Calculated properties

Q: What does HSE06 give for orthorhombic BaGa4O8Pb in Imm2, no. 44?
A: The calculated energy band gap is 4.75 eV.

Q: What does r2SCAN give for tetragonal AuPdW in P4/nmm, no. 129?
A: The calculated energy band gap is 0.00 eV.

Task: estimate the HSE06 result for cubic Cl12Cs7Np3O6 in I-43d, no. 220.
Answer: calculated energy band gap 0.00 eV

Q: What does HSE06 give for monoclinic Br6Cu2K2Mn in C2/m, no. 12?
A: The calculated energy band gap is 3.03 eV.

Q: What does r2SCAN give for Ca2Ni4SnSb3 in P-4m2?
A: The calculated energy band gap is 0.00 eV.

Q: What does r2SCAN+rVV10 give for Ba2ZnTeS5 in Cmc21?
A: The calculated energy band gap is 0.79 eV.

Q: What does r2SCAN+rVV10 give for triclinic C8H15FN6O4S in P-1, no. 2?
A: The calculated energy band gap is 3.62 eV.

Q: What does HSE06 give for C18H13AuFP in P-1?
A: The calculated energy band gap is 3.81 eV.

Q: What does HSE06 give for CdSe in P63mc?
A: The calculated energy band gap is 1.55 eV.
Experimentally, CdSe (phase not stated) has a band gap of 1.7 eV (bulk macrocrystals).

Q: What does r2SCAN give for cubic FeMn4Nb in F-43m, no. 216?
A: The calculated energy band gap is 0.00 eV.

Q: What does HSE06 give for monoclinic Br6CuIrTl in C2, no. 5?
A: The calculated energy band gap is 1.22 eV.

Q: What does GW (G0W0@r2SCAN) give for tetragonal BBa2N3Sr in P4/mmm, no. 123?
A: The calculated energy band gap is 1.97 eV.

Q: What does HSE06 give for monoclinic Cl2Cr3F6K2 in P21/c, no. 14?
A: The calculated energy band gap is 4.02 eV.

Task: estimate the r2SCAN+U result for rhombohedral C2MgO6V in R-3, no. 148.
Answer: calculated energy band gap 2.92 eV

Task: estimate the HSE06 result for tetragonal GeMg2Rh4Ti in P4/mmm, no. 123.
Answer: calculated energy band gap 0.00 eV

Task: estimate the r2SCAN result for orthorhombic Ag4Al5La2 in Fmmm, no. 69.
Answer: calculated energy band gap 0.00 eV

Task: estimate the HSE06 result for triclinic F8H2KRh in P-1, no. 2.
Answer: calculated energy band gap 2.14 eV

Q: What does HSE06 give for tetragonal GeP2Zn in P-4m2, no. 115?
A: The calculated energy band gap is 0.93 eV.
Measurements on GeP2Zn (chalcopyrite, I-42d) find a band gap of 2.2 eV (298 K).

Q: What does HSE06 give for monoclinic C2Nb4NiS4 in P2/m, no. 10?
A: The calculated energy band gap is 0.00 eV.

Q: What does HSE06 give for orthorhombic AgF8LiPd2 in Cmmm, no. 65?
A: The calculated energy band gap is 1.18 eV.

Task: estimate the r2SCAN result for NaCa2ReO6 in P21/c.
Answer: calculated energy band gap 2.63 eV

Q: What does HSE06 give for trigonal Br6CdKTl in P312, no. 149?
A: The calculated energy band gap is 2.61 eV.

Task: estimate the HSE06 result for CsNpCuPo3 in Cmcm.
Answer: calculated energy band gap 0.00 eV

Q: What does HSE06 give for TiSnTe4 in P2/m?
A: The calculated energy band gap is 0.00 eV.